At the r²SCAN+D3(BJ) level, neutral S on the Se site (site 5 of 5) in AlGa₇S₃Se₅ [P3m1, No. 156] (48-site supercell, all Δμ = 0 relative to the elemental phases) shows an E_form of -0.33 eV.
At the HSE06 level, Hg-site Tl (next to 3 Se and 1 Te) in HgSeTeZn [R3m, No. 160] (site fraction 1/8) shows a calculated energy separation between the highest filled and lowest empty states of 0.000 eV.
At the HSE06 level, Ag₃Fr₃Sb₂ [R3̄m, No. 166] shows a ΔH_f of -0.36 eV atom⁻¹.
At the LDA level, a neutral S-on-Pb antisite (site 1 of 3) in Pb3Cd3S5Se [P1] (24-atom cell, from the pure elements) (remark: doubtful: it includes the strain energy of another functional's geometry) shows an E_form of 1.85 eV.
At the HSE06 level, the (001) surface of InCrO3 [Pnma] (5.2 Å film) (remark: not the ground state) shows a total magnetic moment per atom of 0.60 μB per atom.
According to PBEsol+DMFT, vanadium-site Mo in N₄NbTa₂V [P6̄m2, No. 187] (site fraction 1/4) has a maximum long-time d-shell magnetic moment in the paramagnetic phase of 0.130 μB and an instantaneous d-shell moment (maximum over sites) of 1.690 μB.
At the LDA level, BaMgSeSO8 [R3] (remark: doubtful: it includes the strain energy of another functional's geometry) shows a ΔH_f of -2.13 eV atom⁻¹.
According to PBEsol, a (001)-oriented film of CoCr₂Te₄ (~12 Å thick, indexed on the ordered crystal's axes, outermost Te replaced by Se) has a DOS within ~0.2 eV of E_F of 0.625 states/eV per atom, a spin polarization ratio near the Fermi energy of 53.15 % and a largest single-site spin moment (m_max) of 2.986 μB.
According to HSE06, AgB₂CuSe₄ [I4̄, No. 82] has a m_e* of 0.49 m₀.
According to vdW-DF-cx, RhNi3 [Pm-3m] has a calculated VBM–CBM gap of 0.00 eV.
At the SevenNet-0 (machine-learned potential) level, Br₆Na₃Sm [R3̄, No. 148] shows an elastic constant C44 of 8.18 GPa and an isotropic Poisson ratio (VRH) of 0.313.
According to r2SCAN, a (001)-oriented film of FeScZr₂ (~8 Å thick, indexed on the ordered crystal's axes, outermost Fe replaced by Ru) has a vacuum work function of 3.67 eV.
According to PBEsol+DMFT, delafossite CoO₂Pd has a maximum long-time d-shell magnetic moment in the paramagnetic phase of 0.094 μB and an instantaneous d-shell moment (maximum over sites) of 1.032 μB.
At the PET-OMat-S (machine-learned potential) level, Ca₈CdSi₄Zn₃ [Pm3̄m, No. 221] shows an arithmetic mean of the Voigt and Reuss shear moduli of 28.57 GPa, a Hill Young's modulus E_H of 68.69 GPa, a maximum zone-centre vibrational frequency of the computational cell of 222.6 cm⁻¹, a formation energy referenced to the Fm3̄m phases of Ca₂ZnSi and Ca₂CdSi of 0.622 meV per atom, an isotropic Poisson ratio (VRH) of 0.202 and a longitudinal sound velocity v_l (polycrystalline) of 4.914 km/s.
According to r2SCAN, Mn2Ni3Cu3 [R32] has a lattice parameter a of 6.763 angstrom, a c-axis length of 7.285 angstrom, a ρ of 8.229 g/cm³, a mean distance to the closest neighbouring atom of 2.380 angstrom and a mean bond length at the Mn site for 12-fold coordination of 2.590 angstrom.
According to PBEsol, a (100)-oriented Mo₂V₇ surface [C2/m, No. 12] (slab thickness = 4.5 Å) has a vacuum work function of 3.77 eV.
At the optB88-vdW level, In-site Zn in AlBi₂In [I4̄2d, No. 122] (site fraction 1/8) (remark: doubtful: it includes the strain energy of another functional's geometry) shows a ΔE_sub of 0.24 eV.
At the r2SCAN level, a (010)-oriented strontium mononitride surface [C2/m, No. 12] (slab thickness = 9.3 Å) shows a calculated VBM–CBM gap of 0.00 eV.
According to LDA, a (001)-oriented Ni₄Sn₆Y surface [I4̄2m, No. 121] (slab thickness = 4.6 Å) has a DOS within ~0.2 eV of E_F of 0.866 states/eV per atom.
At the HISS level, Ni₃RuV₄Zr₄ [Amm2, No. 38] shows a DOS within ~0.4 eV of E_F of 0.731 states/eV per atom.
At the PBEsol level, MgMnP [P4/nmm] shows a DOS within ~0.2 eV of E_F of 0.509 states/eV per atom, a spin polarization ratio near the Fermi energy of -30.61 % and a largest single-site spin moment (m_max) of 1.528 μB.
At the r2SCAN level, Cu₃Mo₂O₁₂W₂Y [C2/m, No. 12] (remark: doubtful: differences from other cells or methods may come from unequal k-meshes, smearings or other settings) shows a largest single-site spin moment (m_max) of 1.474 μB.
At the PBEsol level, Cs₂KRbSe₂Te₄ [Cm, No. 8] shows a volume per atom of 38.6 Å³/atom.
At the LAK level, B₂NbTa [P4/mmm, No. 123] shows a calculated VBM–CBM gap of 0.00 eV.
At the r2SCAN level, Ge substituting for Al in AlB2P3 [Pmm2] (1 in 8) (remark: doubtful) shows a ΔE_sub of 1.51 eV.
According to HSE06, a (100)-oriented Cu₂O₂S₂Sr₂Zn surface [I4/mmm, No. 139] (slab thickness = 6.0 Å) has an E_vac − E_CBM of 2.85 eV.
According to r2SCAN, bct indium has a DOS within ~0.4 eV of E_F of 0.397 states/eV per atom.
According to HSE06, neutral Se on the Ag site in AgF₅Se [Cc, No. 9] (28-site supercell) has a calculated energy separation between the highest filled and lowest empty states of 2.804 eV, a cell spin magnetic moment of 3 μB and a largest single-site spin moment (m_max) of 2.006 μB.
According to HSE06, a (010)-oriented dicopper trioxide surface [Fdd2, No. 43] (slab thickness = 5.9 Å) has a calculated VBM–CBM gap of 1.45 eV.
According to PBEsol, a (010)-oriented AgCs₂CuO₄ surface [Amm2, No. 38] (slab thickness = 5.2 Å) has a VBM depth below vacuum of 3.17 eV.
At the r2SCAN level, a neutral vacancy on the S sublattice (site 4 of 4) in HgS₄Te₄Zn₇ [P3m1, No. 156] (48-site supercell) shows a mean outward relaxation of the nearest neighbours around the defect of -0.175 angstrom and a largest displacement of a host atom of 0.888 angstrom.
According to PBEsol, Fe₆GeMn₃Si₂ [Immm, No. 71] has a bulk modulus B_0 of 257 GPa.